interstitial In near the interface of amorphous HfO2 on amorphous In3GaZn2O8, 2.3 Å into the amorphous In3GaZn2O8 from interface 1, bonded to 5 O at charge +3, bonded to 1 In + 4 O at charge +1 / DFT-r2SCAN (remark: one site in one model; shallow levels aren't counted; includes a wider rearrangement of the stack) / only stable charge state within the gap of amorphous In₃GaZn₂O₈ 3 e